Computed values

compound & space group & functional & result \\
\hline
Rh$_5$Ge$_2$As & No. 55 & HSE06 hybrid DFT & calculated band gap 0.00 eV \\
Sr2Ir3ZnSi4 & P-4m2 & r2SCAN meta-GGA & Sr 4d partial density of states at the Fermi level per eV per Sr atom 0.51; Ir 5d partial density of states at the Fermi level per eV per Ir atom 0.67; Zn 3d partial density of states at the Fermi level per eV per Zn atom 0.023; Si 3p partial density of states at the Fermi level per eV per Si atom 0.48 \\
Mg$_9$InGa$_2$ & No. 123 & r2SCAN meta-GGA & 450 nm reflectance 81 %; 550 nm reflectance 80 %; 633 nm reflectance 83 %; 650 nm reflectance 83 % \\
Zr2GaSb3 & P-4m2 & r2SCAN meta-GGA & DOS(E$_F$) 0.32 per eV per atom \\
MgMn$_2$WO$_6$ & No. 14 & r2SCAN + SOC & MAE per unit volume 0.25 MJ/m³; anisotropy energy E$_{ani}$ 0.084 meV per magnetic atom \\
Y$_2$Ge$_3$ & No. 127 & r2SCAN meta-GGA & principal EFG component V$_{zz}$ at the Y site 6.58 ×10²¹ V/m²; quadrupole asymmetry parameter for yttrium 0.50 \\
Zr$_2$Fe$_3$Ni & No. 194 & r2SCAN meta-GGA & unscreened intraband plasma energy 1.65 eV; lowest principal unscreened plasma frequency 1.55 eV; first (lowest) plasmon energy 16.63 eV; negative of the ratio of the real to the imaginary part of the permittivity at 633 nm 0.11; solar absorptance at zero transmittance 37 %; T$_{vis}$ of a 10 nm film 16 % \\
BaCd2SbAs & P3m1 & r2SCAN+rVV10 & E$_{form}$ -0.73 eV atom⁻¹ \\